Relaxed structures from a DFT study of these cases:
- In on Si's site with added H near the interface of Si4O5N2 on Si(001)
- In on Si's site near the interface of Si4O5N2 on Si(001)

They can include metastable forms and reference structures, such as a clean host or a free molecule. Learned potentials proposed many of the starting structures, and made any amorphous part.

A periodic cell (H7InN22O54Si153, charge -1, net moment 1 μB), relaxed in r2SCAN:
237
Lattice="11.5491 0 0 0 11.5491 0 -0.5436 -0.5228 28.8671" pbc="T T T"
O 10.906 7.292 0.161
O 0.396 11.341 0.264
O 3.298 11.316 0.292
Si 10.302 11.415 0.485
Si 9.29 3.838 0.563
O 5.14 6.018 0.57
Si 4.562 7.528 0.633
Si 4.937 11.248 0.615
Si 2.194 3.557 0.654
Si 5.196 3.278 0.825
Si 9.461 7.447 1.004
Si 2.265 7.584 0.998
Si 1.842 11.345 1.094
Si 9.553 1.78 1.791
O 5.552 8.07 1.808
Si 9.543 9.583 1.946
Si 5.465 5.235 2.021
Si 1.783 5.524 2.004
Si 5.476 1.445 2.119
Si 1.83 1.817 2.21
Si 9.366 5.51 2.216
Si 5.526 9.658 2.269
Si 1.811 9.421 2.358
Si 7.573 1.711 3.234
Si 11.348 1.847 3.385
Si 7.375 5.605 3.396
Si 11.395 5.558 3.404
Si 7.606 9.649 3.37
Si 3.639 5.555 3.485
Si 11.332 9.45 3.494
Si 3.687 1.715 3.611
Si 3.68 9.558 3.72
Si 7.469 3.64 4.697
Si 7.486 7.606 4.686
Si 7.571 -0.07 4.797
Si 11.371 3.696 4.823
Si 11.344 7.493 4.793
Si 11.356 11.441 4.765
Si 3.683 3.679 4.89
Si 3.684 7.506 4.857
Si 3.632 11.439 5.035
Si 9.396 3.692 6.098
Si 9.394 7.524 6.111
Si 1.732 3.676 6.21
Si 5.626 3.667 6.19
Si 1.722 7.526 6.169
Si 5.628 7.549 6.165
Si 1.658 11.425 6.238
Si 5.647 11.42 6.205
Si 9.466 11.436 6.168
Si 9.437 1.806 7.516
Si 5.628 5.616 7.527
Si 9.402 5.601 7.48
Si 1.695 9.463 7.519
Si 5.604 9.474 7.531
Si 9.428 9.47 7.476
Si 1.71 1.778 7.589
Si 5.61 1.766 7.57
Si 1.729 5.617 7.553
Si 3.664 1.752 8.902
Si 7.535 1.771 8.899
Si 11.331 1.791 8.911
Si 3.681 5.628 8.899
Si 7.532 5.606 8.898
Si 11.318 5.601 8.871
Si 3.637 9.483 8.855
Si 7.529 9.481 8.882
Si 11.334 9.474 8.876
Si 7.538 7.547 10.224
Si 11.323 7.545 10.209
Si 3.646 7.586 10.247
Si 3.644 -0.173 10.26
Si 7.526 -0.145 10.263
Si 11.327 -0.144 10.252
Si -0.192 3.692 10.273
Si 3.67 3.674 10.25
Si 7.51 3.679 10.255
Si 1.705 -0.14 11.606
Si 5.582 -0.139 11.595
Si 9.423 3.636 11.603
Si 1.753 3.664 11.621
Si 5.587 3.696 11.617
Si 1.679 7.52 11.577
Si 5.613 7.632 11.555
Si 9.441 7.587 11.611
Si 9.435 -0.169 11.661
Si 9.464 5.599 12.841
Si 5.522 5.699 12.859
Si 1.567 9.467 12.891
Si 1.714 1.749 13.031
Si 9.431 1.744 13.035
Si 5.574 1.755 12.987
Si 1.737 5.589 12.963
Si 5.752 9.534 12.97
Si 9.406 9.48 13.07
Si 7.503 5.749 14.059
Si -0.23 5.415 14.255
Si 3.672 5.664 14.344
In 3.633 9.105 14.251
Si -0.203 1.69 14.433
Si 7.48 1.716 14.375
Si 3.666 1.872 14.376
Si -0.215 9.384 14.376
Si 7.545 9.613 14.512
Si 7.333 3.828 15.313
Si -0.131 7.339 15.533
Si 7.5 7.533 15.596
H 4.07 10.425 15.571
Si -0.197 -0.273 15.786
Si -0.277 3.583 15.842
Si 3.598 3.802 15.762
Si 3.738 0.263 16.039
Si 3.702 7.343 16.042
Si 7.618 -0.013 16.055
Si 9.071 3.846 16.78
Si 5.636 4.401 16.825
Si 9.47 7.08 16.772
Si 5.789 6.736 16.982
Si 1.631 6.813 16.99
Si 1.668 0.209 17.087
H 1.483 1.693 17.115
Si 1.667 4.334 17.091
Si 5.624 0.052 17.394
N 9.29 5.425 17.424
Si 9.689 -0.043 17.476
O 8.333 2.783 17.873
O 5.352 10.159 18.21
O 1.323 7.819 18.272
O 6.048 3.958 18.397
N 9.759 7.635 18.417
O 10.271 1.106 18.541
O 6.298 6.953 18.534
O 9.47 10.242 18.478
N 5.722 1.362 18.565
O 1.981 3.665 18.575
Si 6.938 2.638 18.706
Si 9.705 6.01 18.953
Si 1.846 -0.046 19.411
Si 9.385 8.936 19.426
O 11.14 5.456 19.474
O 3.407 8.683 19.546
Si 4.424 9.954 19.552
N 3.565 -0.085 19.655
Si 1.801 8.373 19.705
Si 4.558 1.329 19.868
Si 7.147 7.059 19.906
N 1.047 1.482 20.017
N 7.799 8.67 20.027
Si 10.867 1.315 20.055
Si 1.925 3.032 20.068
N 8.495 5.921 20.139
N 1.191 9.99 20.09
O 7.415 2.378 20.224
N 3.489 2.533 20.625
O 1.37 7.104 20.717
O 7.547 -0.286 20.836
Si 0.45 5.707 20.835
O 10.373 9.016 20.77
O 5.41 9.704 20.811
O 10.588 -0.015 20.924
O 10.14 2.496 20.904
O 1.328 4.3 20.996
H 6.157 6.837 20.96
Si 7.013 9.75 21.079
Si -0.112 10.189 21.199
Si 7.049 1.196 21.303
N 5.369 1.165 21.429
Si 9.018 5.641 21.743
N 10.75 5.866 22.041
H 2.895 0.533 22.131
Si 3.87 1.627 22.13
O 8.629 4.153 22.248
Si 9.261 2.67 22.281
O 8.02 1.636 22.521
O 8.102 6.693 22.568
O 7.309 9.271 22.613
O 0.523 10.379 22.691
Si 7.226 7.814 23.322
O 5.639 7.421 23.364
O 10.212 2.456 23.561
O 3.918 2.074 23.695
H 1.242 4.715 23.746
Si 10.959 6.16 23.728
O 10.799 7.746 24.071
Si 1.003 10.892 24.18
H 7.076 4.378 24.332
N 0.861 5.461 24.313
O 3.222 8.087 24.33
O 2.513 -0.071 24.387
O 9.646 5.534 24.467
O 0.061 0.56 24.654
Si 4.703 7.509 24.684
Si 3.569 1.04 24.946
Si 10.49 1.677 24.947
N 7.832 7.748 24.922
N 0.874 9.482 25.132
N 7.105 4.952 25.163
Si 8.379 6.085 25.322
Si 10.899 8.757 25.344
O 4.912 0.274 25.421
O 4.595 6.024 25.367
O 9.786 9.921 25.416
Si 2.195 8.501 25.54
O 9.201 0.928 25.582
N 5.374 8.62 25.811
O 10.99 2.797 25.983
Si 1.348 5.549 25.969
Si 7.054 8.832 26.033
N 7.268 10.554 26.012
O 3.016 1.938 26.169
Si 5.727 5.14 26.163
O 1.81 7.078 26.215
Si 8.895 11.022 26.229
O 2.475 4.467 26.389
O 2.96 9.388 26.64
Si 5.931 -0.082 26.653
O 10.871 7.917 26.719
N 5.092 3.668 26.785
N 8.864 6.156 26.945
Si 3.398 3.288 27.025
N 0.002 5.261 27.009
Si 4.451 9.102 27.165
O 6.492 1.297 27.293
Si -0.395 3.622 27.356
O 6.289 6.036 27.406
Si 10.453 6.513 27.428
O 7.446 8.383 27.55
O 9.224 11.017 27.817
Si 6.076 2.75 27.924
N 5.1 10.534 27.873
Si 7.619 6.796 27.95
O 0.732 2.835 28.187
O 4.362 7.877 28.195
O 9.893 3.603 28.328
O 7.436 3.449 28.449
H 1.201 7.313 28.511
N 3.191 2.992 28.733

A periodic cell (H7InN22O54Si153, charge -2), relaxed in r2SCAN:
237
Lattice="11.5491 0 0 0 11.5491 0 -0.5436 -0.5228 28.8671" pbc="T T T"
O 10.906 7.29 0.159
O 0.405 11.337 0.244
O 3.3 11.315 0.28
Si 10.313 11.415 0.487
Si 9.291 3.833 0.56
O 5.143 6.016 0.565
Si 4.564 7.525 0.629
Si 4.939 11.248 0.617
Si 2.198 3.558 0.659
Si 5.197 3.276 0.827
Si 9.462 7.448 1.009
Si 2.269 7.582 0.999
Si 1.845 11.344 1.088
Si 9.555 1.777 1.786
O 5.563 8.074 1.789
Si 9.547 9.585 1.946
Si 5.468 5.232 2.019
Si 1.785 5.521 2.005
Si 5.479 1.443 2.116
Si 1.831 1.816 2.205
Si 9.369 5.505 2.212
Si 5.533 9.658 2.265
Si 1.815 9.421 2.356
Si 7.576 1.712 3.225
Si 11.35 1.843 3.381
Si 7.378 5.603 3.392
Si 11.396 5.558 3.401
Si 7.611 9.647 3.367
Si 3.642 5.554 3.482
Si 11.336 9.449 3.494
Si 3.689 1.715 3.606
Si 3.687 9.556 3.715
Si 7.466 3.638 4.696
Si 7.49 7.604 4.687
Si 7.577 -0.07 4.794
Si 11.371 3.694 4.819
Si 11.345 7.491 4.795
Si 11.36 11.439 4.766
Si 3.684 3.678 4.889
Si 3.685 7.505 4.859
Si 3.639 11.437 5.031
Si 9.395 3.69 6.096
Si 9.397 7.522 6.115
Si 1.732 3.676 6.209
Si 5.627 3.669 6.191
Si 1.723 7.525 6.171
Si 5.631 7.548 6.165
Si 1.664 11.421 6.237
Si 5.653 11.419 6.203
Si 9.469 11.433 6.167
Si 9.44 1.804 7.513
Si 5.625 5.616 7.525
Si 9.404 5.598 7.479
Si 1.699 9.46 7.518
Si 5.606 9.474 7.527
Si 9.43 9.468 7.474
Si 1.713 1.777 7.585
Si 5.611 1.766 7.567
Si 1.729 5.615 7.551
Si 3.666 1.751 8.9
Si 7.538 1.772 8.896
Si 11.334 1.787 8.91
Si 3.68 5.629 8.901
Si 7.53 5.607 8.897
Si 11.319 5.597 8.869
Si 3.64 9.48 8.856
Si 7.531 9.481 8.88
Si 11.335 9.472 8.873
Si 7.538 7.549 10.225
Si 11.323 7.543 10.206
Si 3.645 -0.175 10.261
Si 7.529 -0.146 10.26
Si 11.328 -0.147 10.254
Si -0.189 3.69 10.273
Si 3.671 3.673 10.251
Si 7.51 3.678 10.254
Si 3.646 7.584 10.253
Si 1.707 -0.143 11.607
Si 5.586 -0.137 11.591
Si 9.423 3.634 11.6
Si 1.754 3.661 11.62
Si 5.587 3.695 11.614
Si 1.679 7.517 11.574
Si 5.614 7.632 11.558
Si 9.442 7.587 11.609
Si 9.435 -0.169 11.662
Si 9.465 5.599 12.838
Si 5.522 5.696 12.859
Si 1.566 9.46 12.888
Si 1.714 1.746 13.03
Si 9.429 1.743 13.036
Si 5.573 1.754 12.983
Si 1.737 5.588 12.96
Si 5.759 9.541 12.97
Si 9.409 9.479 13.071
Si 7.503 5.745 14.06
In 3.64 9.103 14.242
Si -0.229 5.415 14.256
Si 3.671 5.658 14.346
Si -0.205 1.69 14.435
Si 7.477 1.715 14.376
Si 3.666 1.869 14.373
Si -0.212 9.383 14.378
Si 7.548 9.61 14.516
Si 7.331 3.826 15.317
Si -0.132 7.338 15.535
Si 7.496 7.528 15.596
H 3.969 10.405 15.615
Si -0.202 -0.272 15.787
Si -0.276 3.586 15.842
Si 3.597 3.795 15.765
Si 3.727 0.274 16.047
Si 3.7 7.342 16.04
Si 7.616 -0.017 16.055
Si 9.072 3.844 16.779
Si 5.634 4.399 16.825
Si 9.468 7.08 16.767
Si 5.785 6.73 16.98
Si 1.631 6.809 16.987
Si 1.654 0.235 17.091
H 1.432 1.711 17.14
Si 1.666 4.339 17.087
Si 5.622 0.046 17.389
N 9.286 5.424 17.427
Si 9.686 -0.041 17.474
O 8.336 2.786 17.881
O 5.351 10.157 18.216
O 1.322 7.819 18.273
O 6.044 3.955 18.401
N 9.757 7.635 18.419
O 10.268 1.105 18.549
O 6.292 6.953 18.536
O 9.472 10.246 18.485
N 5.723 1.356 18.566
O 1.977 3.671 18.578
Si 6.937 2.636 18.704
Si 9.703 6.01 18.95
Si 1.843 -0.043 19.408
Si 9.384 8.936 19.424
O 11.136 5.454 19.478
O 3.405 8.682 19.557
Si 4.422 9.953 19.555
N 3.562 -0.087 19.661
Si 1.798 8.373 19.703
Si 4.557 1.327 19.864
Si 7.145 7.059 19.903
N 1.045 1.485 20.026
N 7.798 8.671 20.028
Si 10.866 1.315 20.058
Si 1.923 3.035 20.066
N 8.493 5.922 20.14
N 1.188 9.991 20.088
O 7.412 2.378 20.226
N 3.488 2.534 20.623
O 1.366 7.106 20.72
O 7.546 -0.287 20.841
Si 0.448 5.708 20.834
O 10.37 9.016 20.773
O 5.408 9.705 20.816
O 10.589 -0.012 20.934
O 10.136 2.496 20.909
O 1.328 4.302 21
H 6.16 6.839 20.962
Si 7.011 9.75 21.079
Si -0.113 10.189 21.197
Si 7.046 1.196 21.302
N 5.365 1.163 21.429
Si 9.017 5.641 21.741
N 10.748 5.865 22.042
H 2.891 0.534 22.13
Si 3.867 1.626 22.125
O 8.625 4.155 22.25
Si 9.256 2.671 22.282
O 8.014 1.638 22.523
O 8.103 6.693 22.569
O 7.308 9.271 22.614
O 0.526 10.373 22.689
Si 7.226 7.813 23.321
O 5.639 7.42 23.363
O 10.205 2.457 23.564
O 3.917 2.074 23.691
H 1.241 4.716 23.743
Si 10.958 6.16 23.727
O 10.799 7.746 24.069
Si 1.004 10.89 24.176
H 7.078 4.379 24.33
N 0.861 5.462 24.311
O 3.222 8.084 24.327
O 2.513 -0.072 24.385
O 9.646 5.535 24.468
O 0.06 0.559 24.645
Si 4.704 7.508 24.683
Si 3.57 1.04 24.943
Si 10.491 1.677 24.947
N 7.832 7.749 24.921
N 0.874 9.481 25.13
N 7.105 4.953 25.161
Si 8.379 6.086 25.323
Si 10.9 8.756 25.343
O 4.913 0.272 25.416
O 4.597 6.023 25.364
O 9.787 9.921 25.413
Si 2.196 8.5 25.538
O 9.204 0.927 25.584
N 5.374 8.622 25.807
O 11.002 2.794 25.979
Si 1.348 5.547 25.968
Si 7.054 8.833 26.032
N 7.27 10.554 26.008
O 3.016 1.938 26.164
Si 5.728 5.139 26.163
O 1.81 7.077 26.21
Si 8.897 11.02 26.232
O 2.477 4.465 26.383
O 2.961 9.39 26.633
Si 5.931 -0.083 26.652
O 10.872 7.915 26.716
N 5.093 3.667 26.781
N 8.864 6.158 26.943
Si 3.399 3.287 27.026
N 0.001 5.26 27.005
Si 4.451 9.101 27.164
O 6.493 1.298 27.284
Si -0.392 3.62 27.355
O 6.292 6.038 27.402
Si 10.453 6.511 27.428
O 7.445 8.383 27.547
O 9.226 11.01 27.816
Si 6.076 2.749 27.926
N 5.101 10.533 27.869
Si 7.621 6.797 27.954
O 0.738 2.84 28.185
O 4.356 7.869 28.181
O 9.888 3.593 28.313
O 7.438 3.449 28.439
H 1.204 7.312 28.513
N 3.193 2.991 28.729

A periodic cell (H7InN22O54Si153), relaxed in HSE06:
237
Lattice="11.5491 0 0 0 11.5491 0 -0.5436 -0.5228 28.8671" pbc="T T T"
O 10.913 7.285 0.165
O 3.296 11.317 0.328
O 0.388 11.351 0.314
Si 10.296 11.417 0.513
Si 9.298 3.833 0.571
O 5.141 6.031 0.601
Si 4.935 11.247 0.624
Si 2.197 3.565 0.66
Si 4.566 7.54 0.667
Si 5.184 3.29 0.829
Si 9.471 7.446 1
Si 2.268 7.588 1.029
Si 1.841 11.351 1.123
Si 9.561 1.786 1.818
O 5.545 8.074 1.853
Si 5.462 5.242 2.04
Si 1.794 5.526 2.029
Si 9.551 9.578 1.964
Si 5.475 1.456 2.126
Si 1.841 1.827 2.228
Si 9.375 5.513 2.223
Si 5.525 9.665 2.29
Si 1.813 9.426 2.384
Si 7.574 1.717 3.249
Si 11.357 1.858 3.404
Si 7.383 5.607 3.407
Si 11.401 5.56 3.42
Si 7.611 9.654 3.384
Si 3.644 5.564 3.508
Si 11.334 9.457 3.515
Si 3.695 1.722 3.628
Si 3.682 9.57 3.742
Si 7.48 3.646 4.709
Si 7.49 7.612 4.692
Si 7.574 -0.062 4.808
Si 11.381 3.704 4.841
Si 11.351 7.498 4.804
Si 11.36 11.453 4.776
Si 3.695 3.685 4.906
Si 3.692 7.516 4.871
Si 3.635 11.451 5.052
Si 9.404 3.701 6.11
Si 9.398 7.534 6.117
Si 1.659 -0.11 6.25
Si 9.47 -0.097 6.175
Si 1.743 3.682 6.224
Si 5.638 3.67 6.202
Si 1.728 7.534 6.178
Si 5.636 7.557 6.175
Si 5.654 11.43 6.215
Si 9.444 1.819 7.529
Si 5.642 5.624 7.535
Si 9.409 5.613 7.489
Si 1.7 9.475 7.524
Si 5.613 9.483 7.54
Si 9.435 9.485 7.482
Si 1.717 1.786 7.605
Si 5.619 1.772 7.585
Si 1.739 5.626 7.563
Si 3.673 1.755 8.916
Si 7.543 1.784 8.912
Si 11.339 1.806 8.922
Si 3.693 5.633 8.9
Si 7.542 5.617 8.908
Si 11.328 5.617 8.878
Si 3.642 9.499 8.854
Si 7.538 9.496 8.888
Si 11.34 9.491 8.878
Si 3.655 7.598 10.233
Si 7.552 7.563 10.224
Si 11.335 7.564 10.208
Si 3.652 -0.17 10.275
Si 7.538 -0.131 10.272
Si 11.338 -0.132 10.255
Si -0.186 3.708 10.279
Si 3.678 3.684 10.253
Si 7.515 3.693 10.265
Si 5.618 7.645 11.539
Si 1.708 -0.143 11.621
Si 5.597 -0.133 11.61
Si 9.43 3.646 11.607
Si 1.762 3.671 11.627
Si 5.59 3.699 11.625
Si 1.694 7.535 11.569
Si 9.455 7.597 11.611
Si 9.448 -0.163 11.665
Si 9.473 5.612 12.838
Si 5.542 5.722 12.837
Si 1.728 5.613 12.946
Si 1.607 9.447 12.914
Si 1.732 1.761 13.042
Si 5.557 1.768 13.008
Si 9.436 1.753 13.033
Si 5.801 9.513 12.969
Si 9.442 9.481 13.07
Si 7.51 5.769 14.047
Si -0.225 5.428 14.253
Si 3.678 5.768 14.281
In 3.688 9.782 14.271
Si -0.199 1.694 14.423
Si 7.481 1.715 14.365
Si 3.659 1.921 14.425
Si -0.187 9.403 14.386
Si 7.585 9.626 14.508
Si 7.337 3.84 15.28
Si -0.13 7.349 15.534
Si 7.52 7.544 15.586
Si 3.583 3.903 15.72
Si -0.187 -0.25 15.795
Si -0.285 3.587 15.826
Si 3.711 0.143 15.923
H 3.612 8.751 15.984
Si 7.608 -0.009 16.053
Si 3.715 7.239 16.138
Si 9.059 3.85 16.765
Si 5.637 4.408 16.789
Si 9.474 7.066 16.78
Si 5.844 6.73 17.002
Si 1.591 6.782 17.025
Si 1.687 0.268 17.059
H 1.466 1.748 17.096
Si 1.65 4.328 17.087
Si 5.566 0.007 17.332
N 9.295 5.415 17.431
Si 9.68 -0.043 17.472
O 8.3 2.756 17.802
O 5.33 10.132 18.184
O 6.025 3.924 18.341
O 1.323 7.816 18.277
N 9.751 7.628 18.413
O 9.467 10.226 18.448
O 10.25 1.101 18.54
N 5.679 1.336 18.495
O 6.337 6.926 18.545
Si 6.908 2.596 18.644
O 1.981 3.669 18.56
Si 9.707 6.008 18.963
Si 1.84 -0.042 19.384
Si 9.388 8.938 19.42
O 11.144 5.467 19.478
O 3.405 8.674 19.54
Si 4.418 9.948 19.538
N 3.556 -0.096 19.628
Si 1.803 8.374 19.71
Si 4.544 1.318 19.828
Si 7.169 7.059 19.927
Si 10.863 1.311 20.049
N 1.039 1.485 19.992
N 7.808 8.671 20.029
Si 1.921 3.03 20.053
N 1.195 9.993 20.071
O 7.404 2.34 20.153
N 8.508 5.924 20.154
N 3.481 2.52 20.597
O 1.375 7.105 20.716
O 10.386 9.02 20.748
O 7.546 -0.297 20.838
Si 0.455 5.711 20.838
O 5.41 9.703 20.788
O 10.599 -0.02 20.914
O 10.137 2.48 20.91
O 1.33 4.301 20.978
H 6.163 6.845 20.969
Si 7.007 9.745 21.077
Si -0.1 10.189 21.189
Si 7.041 1.191 21.264
N 5.363 1.161 21.379
Si 9.029 5.643 21.759
N 10.76 5.875 22.049
H 2.901 0.516 22.108
Si 3.872 1.612 22.099
O 8.645 4.152 22.243
Si 9.253 2.662 22.28
O 7.991 1.654 22.485
O 8.099 6.69 22.573
O 7.291 9.259 22.608
O 0.534 10.371 22.68
Si 7.217 7.808 23.325
O 5.633 7.416 23.376
O 10.178 2.429 23.574
O 3.939 2.052 23.666
H 1.271 4.749 23.737
Si 10.961 6.165 23.738
O 10.798 7.746 24.093
Si 1.006 10.887 24.171
N 0.856 5.458 24.324
O 3.226 8.078 24.348
O 2.508 -0.059 24.377
H 7.083 4.371 24.353
O 9.641 5.541 24.462
O 0.05 0.544 24.642
Si 4.707 7.505 24.7
Si 3.578 1.041 24.928
N 7.822 7.75 24.926
Si 10.486 1.659 24.955
N 0.881 9.48 25.131
N 7.112 4.954 25.177
Si 8.38 6.093 25.321
O 4.907 0.264 25.426
O 4.608 6.024 25.386
Si 10.909 8.755 25.362
O 9.786 9.906 25.462
O 9.209 0.912 25.614
Si 2.196 8.492 25.551
N 5.372 8.617 25.83
O 10.998 2.775 25.991
Si 1.347 5.544 25.975
Si 7.051 8.832 26.043
N 7.266 10.552 26.035
O 3.038 1.952 26.148
Si 5.74 5.143 26.177
O 1.809 7.07 26.225
Si 8.895 11.012 26.26
O 2.475 4.466 26.397
Si 5.921 -0.085 26.66
O 10.896 7.911 26.734
O 2.956 9.369 26.66
N 5.099 3.675 26.802
N 8.874 6.168 26.942
Si 3.405 3.291 27.02
N 0 5.25 27.012
Si 4.448 9.098 27.182
O 6.468 1.294 27.308
Si -0.402 3.612 27.356
O 6.303 6.029 27.427
Si 10.462 6.51 27.431
O 7.447 8.381 27.557
Si 6.07 2.749 27.936
Si 7.631 6.799 27.948
N 5.09 10.535 27.886
O 9.215 11.013 27.852
O 0.713 2.84 28.218
O 4.37 7.896 28.239
O 9.878 3.592 28.32
O 7.425 3.423 28.494
H 1.208 7.3 28.539
N 3.185 2.997 28.732

A periodic cell (H7InN22O54Si153, charge -1, net moment 1 μB), relaxed in HSE06:
237
Lattice="11.5491 0 0 0 11.5491 0 -0.5436 -0.5228 28.8671" pbc="T T T"
O 10.907 7.284 0.161
O 3.292 11.319 0.325
O 0.383 11.353 0.312
Si 10.292 11.416 0.512
Si 9.293 3.831 0.574
O 5.135 6.031 0.6
Si 4.932 11.248 0.621
Si 2.193 3.563 0.655
Si 4.563 7.541 0.666
Si 5.181 3.29 0.827
Si 9.465 7.447 0.998
Si 2.264 7.591 1.03
Si 1.837 11.353 1.123
Si 9.557 1.786 1.822
O 5.544 8.077 1.848
Si 5.456 5.242 2.04
Si 1.79 5.527 2.026
Si 9.547 9.578 1.966
Si 5.472 1.456 2.127
Si 1.836 1.83 2.229
Si 9.368 5.515 2.224
Si 5.522 9.668 2.29
Si 1.809 9.429 2.386
Si 7.57 1.721 3.256
Si 11.353 1.862 3.409
Si 7.377 5.61 3.41
Si 11.397 5.563 3.42
Si 7.606 9.658 3.388
Si 3.639 5.566 3.509
Si 11.33 9.46 3.52
Si 3.691 1.726 3.629
Si 3.68 9.573 3.744
Si 7.478 3.653 4.718
Si 7.485 7.614 4.697
Si 7.572 -0.059 4.814
Si 11.376 3.71 4.847
Si 11.348 7.499 4.808
Si 11.357 11.456 4.783
Si 3.691 3.689 4.909
Si 3.689 7.518 4.875
Si 3.633 11.455 5.055
Si 9.403 3.712 6.124
Si 9.395 7.537 6.122
Si 5.65 -0.113 6.222
Si 9.467 -0.092 6.185
Si 1.74 3.691 6.23
Si 5.632 3.679 6.209
Si 1.726 7.539 6.185
Si 5.632 7.562 6.183
Si 1.658 -0.105 6.256
Si 9.444 1.826 7.54
Si 5.636 5.631 7.548
Si 9.405 5.625 7.51
Si 1.699 9.48 7.532
Si 5.609 9.49 7.548
Si 9.433 9.485 7.488
Si 1.714 1.794 7.61
Si 5.616 1.781 7.591
Si 1.738 5.633 7.574
Si 3.669 1.768 8.921
Si 7.54 1.793 8.92
Si 11.341 1.81 8.934
Si 7.532 5.628 8.927
Si 11.331 5.634 8.896
Si 3.689 5.652 8.918
Si 3.64 9.507 8.867
Si 7.536 9.498 8.894
Si 11.337 9.492 8.885
Si 7.524 7.576 10.245
Si 11.351 7.581 10.237
Si 3.649 -0.156 10.279
Si 7.535 -0.127 10.273
Si 11.343 -0.133 10.264
Si -0.187 3.718 10.287
Si 3.677 3.696 10.262
Si 7.512 3.699 10.282
Si 3.65 7.615 10.262
Si 1.712 -0.149 11.632
Si 5.597 -0.133 11.605
Si 9.433 3.648 11.624
Si 1.76 3.703 11.634
Si 5.584 3.717 11.643
Si 1.705 7.59 11.627
Si 9.445 7.596 11.602
Si 5.599 7.69 11.588
Si 9.445 -0.16 11.663
Si 9.477 5.621 12.847
Si 5.523 5.742 12.856
Si 9.443 1.746 13.05
Si 1.724 1.77 13.012
Si 5.565 1.758 12.995
Si 1.76 5.64 12.968
Si 1.689 9.505 13.005
Si 9.42 9.476 13.048
Si 5.697 9.576 13.031
Si 7.508 5.77 14.047
Si -0.211 5.464 14.254
Si 3.69 5.789 14.339
Si -0.21 9.42 14.349
Si -0.174 1.719 14.432
Si 7.477 1.714 14.371
Si 3.649 1.911 14.363
Si 7.56 9.608 14.479
In 3.694 9.62 14.615
Si 7.335 3.842 15.287
Si -0.111 7.385 15.544
Si 7.509 7.538 15.593
Si 3.6 3.881 15.681
Si -0.226 -0.24 15.773
Si -0.27 3.616 15.819
Si 7.592 -0.041 16.028
Si 3.733 7.47 16.024
Si 3.597 0.564 16.259
Si 9.069 3.855 16.759
Si 5.623 4.404 16.786
Si 9.483 7.076 16.766
Si 1.691 4.347 17.039
Si 5.782 6.742 16.974
Si 1.678 6.816 16.974
H 1.942 9.584 17.006
Si 1.695 11.05 17.042
H 3.384 1.773 17.205
Si 5.587 -0.023 17.346
N 9.303 5.423 17.419
Si 9.653 -0.052 17.454
O 8.319 2.777 17.82
O 5.343 10.092 18.179
O 6.01 3.888 18.335
O 1.343 7.664 18.348
N 9.758 7.628 18.41
O 9.468 10.22 18.443
O 10.218 1.093 18.523
N 5.765 1.276 18.539
O 1.958 3.661 18.518
O 6.314 6.92 18.524
Si 6.928 2.589 18.654
Si 9.711 6.008 18.951
Si 1.831 -0.103 19.35
Si 9.383 8.931 19.412
O 11.135 5.452 19.484
Si 4.419 9.916 19.525
N 3.556 -0.124 19.598
O 3.418 8.633 19.559
Si 1.82 8.311 19.738
Si 4.553 1.29 19.8
N 1.046 1.45 19.903
Si 7.156 7.052 19.894
Si 10.87 1.286 20.011
Si 1.923 3.002 19.996
N 7.799 8.664 20.012
N 8.503 5.922 20.14
N 1.213 9.932 20.11
O 7.416 2.363 20.178
N 3.479 2.496 20.562
O 7.548 -0.305 20.836
Si 0.457 5.674 20.836
O 1.386 7.063 20.778
O 10.365 9.009 20.756
O 5.408 9.697 20.787
O 10.626 -0.041 20.886
O 10.159 2.449 20.902
O 1.322 4.253 20.953
H 6.166 6.837 20.953
Si 7.005 9.737 21.062
Si -0.098 10.159 21.188
Si 7.038 1.185 21.255
N 5.358 1.147 21.371
Si 9.024 5.624 21.739
N 10.755 5.847 22.048
H 2.886 0.508 22.088
Si 3.863 1.601 22.068
O 8.65 4.13 22.225
Si 9.259 2.639 22.26
O 7.997 1.632 22.481
O 8.095 6.658 22.58
O 7.294 9.24 22.594
O 0.504 10.365 22.695
Si 7.216 7.792 23.31
O 5.629 7.405 23.372
O 3.924 2.041 23.642
O 10.178 2.415 23.565
H 1.275 4.747 23.734
Si 10.954 6.15 23.729
O 10.792 7.734 24.087
Si 0.997 10.881 24.172
H 7.078 4.367 24.35
N 0.852 5.45 24.323
O 3.222 8.07 24.346
O 2.502 -0.07 24.373
O 9.643 5.528 24.472
O 0.051 0.54 24.661
Si 4.704 7.499 24.694
Si 3.572 1.037 24.909
N 7.817 7.742 24.917
Si 10.479 1.654 24.95
N 0.876 9.471 25.132
N 7.109 4.946 25.176
Si 8.378 6.087 25.316
O 4.902 0.263 25.416
O 4.605 6.019 25.384
Si 10.903 8.744 25.354
Si 2.191 8.485 25.549
O 9.781 9.897 25.459
O 9.203 0.906 25.609
N 5.367 8.613 25.824
O 10.982 2.773 25.99
Si 1.341 5.538 25.971
Si 7.048 8.826 26.032
N 7.261 10.548 26.029
O 3.038 1.951 26.133
Si 5.737 5.139 26.175
O 1.807 7.063 26.225
Si 8.891 11.006 26.256
O 2.472 4.462 26.394
Si 5.914 -0.088 26.65
O 10.89 7.904 26.729
O 2.952 9.362 26.657
N 5.096 3.671 26.799
N 8.867 6.163 26.94
Si 3.401 3.285 27.014
N -0.004 5.245 27.011
Si 4.446 9.094 27.177
O 6.461 1.291 27.302
Si -0.408 3.608 27.354
O 6.299 6.024 27.425
Si 10.455 6.504 27.427
O 7.443 8.377 27.546
O 9.211 11.008 27.849
Si 6.066 2.744 27.933
Si 7.627 6.797 27.944
N 5.085 10.534 27.879
O 0.711 2.835 28.211
O 4.369 7.892 28.234
O 9.878 3.592 28.326
O 7.425 3.416 28.487
H 1.204 7.304 28.54
N 3.182 2.992 28.726
